{"formula": "Zn3SeTe2", "sg": "P6_3mc, No. 186", "case": "(10-10) facet, 7.2 Å film", "xc": "DFT-HSE06", "mean distance to the nearest neighbour [Å]": 2.508, "distance between the film's outermost nuclei [Å]": 5.435, "shortest distance between two atoms [Å]": 2.346}
{"formula": "Ti2PdN", "sg": "R-3m, No. 166", "case": "neutral vacancy on the Pd sublattice, 28-atom cell, from the pure elements", "xc": "DFT-r2SCAN", "formation energy [eV]": 2.79}
{"formula": "potassium difluorophosphate", "sg": "Pnma, No. 62", "case": "neutral interstitial O, 24-atom cell", "xc": "DFT-HSE06", "largest shift of a host atom [Å]": 0.608}
{"formula": "alpha-As2Te3", "sg": "C2/m", "case": "Mn substituting for Te (site 3 of 3), 1 in 18", "xc": "DD-RSH-CAM", "net spin moment of the cell [μB]": 3, "largest spin moment on one atom [μB]": 4.591}